Simulation summary

When 1T-TiSeS in P3m1, trigonal is calculated with r²SCAN+D4, the magnetization M is 0.00 μB per atom.
We ran DFT (r2SCAN) on tetragonal ZrCo2Si2 in I4/mmm, tetragonal and found that its cell volume per atom is 13.3 Å³/atom.
When Bi4SiSe7 in P-3m1 is calculated with r²SCAN+rVV10, the K0 is 36 GPa.
When monoclinic Sn5Se6 in C2/m, monoclinic is calculated with r²SCAN+rVV10, the Wulff shape elongation is 1.01, the flatness of the Wulff construction is 1.051, the fraction of the Wulff shape covered by the predominant {hkl} family is 26 %, the weighted surface energy of the Wulff shape is 0.33 J/m2, the nanoparticle formation energy (size 5 nm) is -0.352 eV atom⁻¹ and the sphericity (Wulff construction) is 0.95.
We ran vdW-DF3-opt2 on monoclinic Nd2BC in C2/m, monoclinic and found that its E_form is -0.33 eV atom⁻¹.
We ran DFT (r2SCAN) on tetragonal TiNiRh2 in P4/mmm, tetragonal (no spin) and found that its cell volume per atom is 13.1 Å³/atom.
We ran DFT (r2SCAN) on interstitial Ga in Zr4N5 in C2/m (remark: with one Zr atom pushed out of its site, with the framework broken) and found that its binding energy for single-Ga insertion is -1.75 eV.
We ran DFT (r2SCAN) on the (001) surface of orthorhombic V12Ga3Ge in Pmmm, orthorhombic and found that its surface formation energy is 2.22 J/m2.